Simulation summary

When the gas-phase reaction GaBr → Ga + Br is calculated with a collision-limit estimate on ωB97M-V//PBE0-D3(BJ) (remark: not checked against measurements), the upper bound on log10(k∞/s⁻¹) at 200 °C is -28.7, the upper bound on log10(k∞/s⁻¹) at 300 °C is -21.2 and the upper bound on log10(k∞/s⁻¹) at 400 °C is -15.8.
When an O vacancy with added H near the interface of amorphous Al2O3 on β-Ga2O3(-201) (1.1 Å into the β-Ga2O3 from interface 1) is calculated with DFT (r2SCAN) (remark: one site in one model; shallow levels aren't counted; the passivant doesn't stay bonded at the defect; its depth differs with its charge), the stable charge with the Fermi level at the VBM of β-Ga2O3 is 3 e and the stable charge with the Fermi level at the CBM of β-Ga2O3 is 1 e.
When the reaction TaNBr* → TaN* + Br* on N-terminated ε-TaN(10-11) is calculated with optB88-vdW//rev-vdW-DF2 (remark: this method puts whole depositions too far uphill), the reaction energy E_rxn, non-interacting separate adsorbates is -0.01 eV.
We ran DFT (r2SCAN) on O in hcp Ru at the symmetric tilt grain boundary with boundary plane (11-21) and rotation axis [1-100] (substitutional at a Ru site 0.9 Å from the GB plane, one solute per 0.84 nm²) (remark: this method missed its lab check) and found that its solute binding energy relative to an interstitial site in bulk Ru, negative if bound is -0.53 eV.
We ran r2SCAN+rVV10 on the reaction O-H* + HfCl4 → O-HfCl3* + HCl at a full inhibitor layer of (dimethylamino)trimethylsilane (bound by SiMe3(NMe2) + H* → SiC3H9* + C2H7N; 2.5 per nm²), less one molecule per cell, on amorphous Si2N2O with 1.7 NH2, 3.4 OH and 3.4 NH per nm² (1.18 nm² cell) (remark: not checked against measurements; its edge-sharing tetrahedra may be unusually reactive; one patch of a glass that a learned potential made; the slab has a lower form) and found that its adsorbed-product state energy with respect to the isolated reactants is -0.53 eV and its net reaction energy with reactants and products at infinite separation is -0.41 eV.
We ran DFT (r2SCAN) on an As–Mg defect pair (As_Si–Mg_Si) in 4H-carborundum (4H host, defect with charge +1 and Cs point-group symmetry) and found that its interatomic distance d_Mg–C from the defect Mg, averaged over 4 adjacent C atoms is 2.097 Å and its total magnetic moment (spin contribution) is 2 μ_B.
We ran DFT (r2SCAN) on an O atom (bonded to 3 Ga and 1 Zn; 2.75 Å from the defect) at an O vacancy (charge +2; the missing O was bonded to 2 Ga and 2 Zn; nearest metals Ga at 2.2 Å, Ga at 2.4 Å, Zn at 2.5 Å, Zn at 2.7 Å and Ga at 3.0 Å) in gallium zinc oxide (amorphous, 5 Ga per 1 Zn) (remark: such values missed their lab check; a learned potential made the glass; includes a lasting rearrangement of the glass; the sign means little, as η is near 1) and found that its C_Q(¹⁷O) is 1.27 MHz and its ηQ is 0.97.
When the reaction CHC* + O* → C2* + OH* on Ni(111) is calculated with harmonic transition-state theory on r2SCAN+rVV10//rev-vdW-DF2 (remark: the same calculation in rev-vdW-DF2 missed its lab check on barriers), the log₁₀(k1/s⁻¹), forward step, per site with θ = 1 for each adsorbed reactant, T = 200 °C is -0.4, the log₁₀(k1/s⁻¹), forward step, per site with θ = 1 for each adsorbed reactant, T = 300 °C is 2.0, the log₁₀(k1/s⁻¹), forward step, per site with θ = 1 for each adsorbed reactant, T = 400 °C is 3.8 and the log10(k_rev/s⁻¹) at 300 °C, per site at unit coverages is 5.8.